DFT-LDA gives La6SnPbO4 (Cmmm) (remark: doubtful: it includes the strain energy of another functional's geometry) an alloy formation enthalpy from the I4/mmm parent compounds La3SnO2 and La3PbO2 of 0.077 meV per atom.